First-principles data

When BeZnS2 [P-4m2, no. 115] is calculated with PET-OMat-S (machine-learned potential), the compression modulus is 80 GPa.

We ran DFT-PBEsol on RhCuAl2 [Fm-3m, no. 225] and found that its compression modulus is 171 GPa.

We ran DFT-PBEsol on SrCu2Si2 [I4/mmm, no. 139] and found that its compression modulus is 95 GPa.

When AlBAs2 [P-4m2, no. 115] is calculated with PET-OMAD-S (machine-learned potential), the compression modulus is 91 GPa.

We ran PET-OMAD-S (machine-learned potential) on B2 TiRu [Pm-3m, no. 221] and found that its compression modulus is 206 GPa.

When RhPt [P4/mmm, no. 123] is calculated with PET-OMAD-S (machine-learned potential), the compression modulus is 280 GPa.

We ran DFT-PBEsol on TlSbTe2 [R-3m, no. 166] and found that its compression modulus is 37 GPa.

We ran PET-OMAD-S (machine-learned potential) on In4As3N [P-43m] and found that its compression modulus is 67 GPa.

When ScGaN2 [R-3m] is calculated with DFT-PBEsol, the compression modulus is 220 GPa.

When PbGe [F-43m] is calculated with DFT-PBEsol, the compression modulus is 42 GPa.

When ordered Si0.5Ge0.5 [Pmma, no. 51] is calculated with DFT-PBEsol, the compression modulus is 81 GPa.

We ran PET-OMat-S (machine-learned potential) on AlWC2 [P-6m2, no. 187] and found that its compression modulus is 223 GPa.

Measurements on InAs (zincblende, F-43m) at ambient pressure find a bulk modulus of 60 GPa. We ran DFT-PBE on zinc-blende InAs [F-43m] (at 4.5 GPa) and found that its compression modulus is 69 GPa.

When unstrained ZnS (cubic, F-43m) is measured, the bulk modulus is 77.1 GPa. When zincblende ZnS [F-43m, no. 216] (shear strain of +4.5% between the [001] and [110] directions) is calculated with DFT-PBEsol, the compression modulus is 80 GPa.

Experimentally, AlAs (F-43m) has a bulk modulus of 78 GPa (cubic). When AlAs is calculated with DFT-PBEsol, the compression modulus is 72 GPa.

When MoAl5 [P6_322, no. 182] is calculated with DFT-PBEsol, the compression modulus is 127 GPa.

When AlB2N2P [P3m1, no. 156] (-1% biaxial strain parallel to (0001)) is calculated with DFT-PBEsol, the compression modulus is 212 GPa.

When SrCa2NSb [P4/mmm, no. 123] is calculated with PET-OMAD-S (machine-learned potential), the compression modulus is 55 GPa.

When perovskite-type YRh3B [Pm-3m] is calculated with DFT-PBEsol, the compression modulus is 203 GPa.

When T2-MgAl2C2 (+1% axial strain in the [11-20] direction) is calculated with DFT-PBEsol, the compression modulus is 135 GPa.

We ran DFT-PBEsol on ordered Ga0.5Al0.5N [R-3m, no. 166] (-0.8% axial strain in the [0001] direction) and found that its compression modulus is 255 GPa.

When SrZn5 [P6/mmm, no. 191] is calculated with DFT-PBEsol, the compression modulus is 66 GPa.

We ran PET-OMat-S (machine-learned potential) on NiAgCu2 [P4/mmm, no. 123] and found that its compression modulus is 142 GPa.

When AlTaC2 [R-3m, no. 166] is calculated with DFT-PBEsol, the compression modulus is 261 GPa.